According to GFN1-xTB (tight binding), HfZrTaNb5S12 (P1, No. 1) has an E_mix (ref. Zr2TaNb5S12 and Hf2TaNb5S12, both P1) of 0.476 meV per atom.